First-principles data

According to DFT (r2SCAN), O-site Cl in amorphous In-Ga mixed oxide ([In]:[Ga] = 3:1) (charge +1, as a chloride ion, with Cl bonded to In at 2.55 Å, In at 2.56 Å, In at 2.58 Å) (remark: a learned potential made the glass) has a maximum harmonic wavenumber ν̃_max of the defect atoms, host held fixed of 269 cm⁻¹ and a net charge on that Cl (Bader partitioning) of -0.64 e.
According to DFT (r2SCAN), O-site N in amorphous Ga-Zn mixed oxide ([Ga]:[Zn] = 1:5) (charge -1, as a nitride ion, with N bonded to Ga at 1.79 Å, Ga at 1.82 Å, Zn at 1.90 Å) (remark: a learned potential made the glass) has a maximum harmonic wavenumber ν̃_max of the defect atoms, host held fixed of 831 cm⁻¹ and a net charge on that N (Bader partitioning) of -1.61 e.
At the DFT (r2SCAN) level, a substitutional chlorine impurity (Cl_O) in amorphous InGaZnO4 prepared by melt quenching at 3 K/ps (charge -1, as a chloride ion, with two electrons trapped near it, with Cl bonded to Ga at 2.52 Å, Ga at 2.58 Å) (remark: a learned potential made the glass) shows a maximum harmonic wavenumber ν̃_max of the defect atoms, host held fixed of 242 cm⁻¹ and a net charge on that Cl (Bader partitioning) of -0.70 e.
According to DFT (r2SCAN), a single F-for-O substitution in amorphous-phase In2O3 (charge -1, as a fluoride ion, with two electrons trapped near it, with F bonded to In at 2.20 Å, In at 2.23 Å, In at 2.44 Å) (remark: a learned potential made the glass; in a larger cell the conduction band may take its electrons; the ion has left its site, so it's more like an interstitial near a neutral vacancy) has a maximum harmonic wavenumber ν̃_max of the defect atoms, host held fixed of 364 cm⁻¹ and a net charge on that F (Bader partitioning) of -0.81 e.
According to DFT (r2SCAN), Cl interstitial in 2:1:2 (In:Ga:Zn) amorphous In-Ga-Zn oxide (charge -1, as a chloride ion, with Cl bonded to Zn at 2.53 Å, In at 2.57 Å, Zn at 2.66 Å) (remark: a learned potential made the glass) has a maximum harmonic wavenumber ν̃_max of the defect atoms, host held fixed of 245 cm⁻¹ and a net charge on that Cl (Bader partitioning) of -0.69 e.
According to DFT (r2SCAN), fluorine incorporated in place of oxygen in an amorphous oxide of In, Ga and Zn in the atomic ratio 2:3:1 (charge -1, as a fluoride ion, with two electrons trapped near it, with F bonded to Ga at 2.05 Å, In at 2.19 Å) (remark: a learned potential made the glass; in a larger cell the conduction band may take its electrons) has a maximum harmonic wavenumber ν̃_max of the defect atoms, host held fixed of 376 cm⁻¹ and a net charge on that F (Bader partitioning) of -0.82 e.